Formula; Symmetry; Theory; σ_abs/V for a small spherical nanoparticle in water at λ = 400–700 nm [μm²/μm³]; σ_abs/V for a small spherical nanoparticle in water at λ = 700–1350 nm [μm²/μm³]
PrAuSb2; P4/nmm; r2SCAN+rVV10; 12; 5.2
La2Pt6GaB; #107; r2SCAN; 14; 3.3
La2Rh3AuAs4; #115; r2SCAN; 16; 7.5
Sr2CdZn4Sn3; P-4m2; r2SCAN; 11; 6.3
Ti3Fe2Cu; #123; r2SCAN; 12; 5.7
Ag2Ru2O7; Fd-3m; r2SCAN; 27; 7.1
RuPd2Al3; #123; r2SCAN; 25; 7.1
Ta2VB6; P6/mmm; r2SCAN; 20; 2.8
Sc6InBi; #123; r2SCAN; 18; 7.8
TiVAl2; I4/mmm; r2SCAN; 14; 5.1
Mg2Au5Ge; #65; r2SCAN; 14; 2.1
ScCu2As2; #164; r2SCAN; 14; 12